First-principles data

According to r²SCAN+rVV10, a 2D sheet of Ga2Mn2Se5 (bilayer, parallel stacking, Se over Se) has a density of electronic states g(E) within roughly 0.2 eV on either side of the Fermi level of 0.056 states/eV per atom, a largest local spin magnetic moment μ_spin of 4.524 μ_B and an interlayer binding energy Eb of the two sheets of 0.154 J/m2.